Calculated properties

| compound | space group | system | method | remark | isotropic ¹¹B hyperfine coupling a [MHz] | axial ¹¹B hyperfine coupling b (A∥ = a + 2b) [MHz] |
|---|---|---|---|---|---|---|
| BN | F-43m | C on B's site next to interstitial H, charge -1, spin 1/2, about Cs symmetry, nucleus: B with 4 N at 1.48 to 1.58 Å, 2.8 Å from the atom with the most spin, mean of 2 alike | r2SCAN on HSE06 geometries | this charge is never the stable one; in a test radical the isotropic part was over 25% off the all-electron value | -8.99 | 1.34 |